Computed values

We ran DFT-PBEsol on Mg4IrAuIn2 in P-6m2 and found that its second-order elastic constant C33 is 123.1 GPa, its second-order elastic constant C44 is 29.10 GPa, its Voigt-Reuss-Hill Poisson ratio ν_VRH is 0.333, its longitudinal acoustic velocity (polycrystalline average) is 4.042 km s⁻¹, its S-wave velocity of the polycrystalline material is 2.023 km s⁻¹ and its Debye temperature from elastic constants is 249.7 K. When RhPt2Cu4Ni in I4/mmm (-1.5% biaxial strain in the (001) plane, other dimensions held) is calculated with DFT (LDA), the density of electronic states g(E) within roughly 0.2 eV on either side of the Fermi level is 1.312 states/eV per atom. We ran WC on the zirconium aluminum gallium oxide Zr12AlGaO2 in No. 148 and found that its density of electronic states g(E) within roughly 0.4 eV on either side of the Fermi level is 0.915 states/eV per atom. When MoNbRu4Co2 in Pmm2 is calculated with DFT-r2SCAN, the ρ is 11.00 g/cm3, the average nearest-neighbor distance is 2.639 Å, the lattice parameter a is 3.781 Å, the lattice parameter b is 3.792 Å, the cell length c is 7.490 Å and the average Mo-site bond length (12 nearest neighbors) is 2.670 Å. We ran DFT-HSE06 on AgNiCuAl intermetallic in No. 47 and found that its density of electronic states g(E) within roughly 0.2 eV on either side of the Fermi level is 0.281 states/eV per atom and its average electron speed at the Fermi level is 8.994 10⁵ m/s. When Y3GaO6 in Cmc21 (+1.6% uniaxial strain along [100]) is calculated with DFT-r2SCAN (remark: doubtful), the direction-averaged hole mass mh (harmonic mean) is 1.879 m_e. We ran DFT-r2SCAN on Ta6VFe in Cmmm and found that its ρ is 14.92 g/cm3 and its average nearest-neighbor distance is 2.746 Å. We ran rMS-RPBEl on PbH3F in No. 62 (remark: doubtful) and found that its direction-averaged hole mass mh (harmonic mean) is 5.558 m_e. When the strontium palladium arsenide Sr2Pd4As3 in No. 119 (at 2 GPa) is calculated with DFT-r2SCAN, the V/N is 20.4 Å3/atom. We ran DFT-PBEsol on Co3MnTe2Se2 in No. 35 (remark: without LO-TO splitting) and found that its highest-frequency Γ mode without LO–TO splitting is 311 cm⁻¹. We ran vdW-DF-C09 on Cu2RhCo4Ni intermetallic in No. 123 and found that its density of electronic states g(E) within roughly 0.2 eV on either side of the Fermi level is 1.343 states/eV per atom, its spin polarisation near the Fermi level is -67.24 % and its maximum spin magnetic moment on a single atom is 1.651 μB. We ran CHGNet 0.3.0 (machine-learned potential) on the mercury magnesium sulfide Hg3MgS4 in No. 38 (+3.6% shear strain between [001] and [010]) and found that its strain energy is 1.193 meV/atom and its shearing stress (τ) is 0.426 GPa.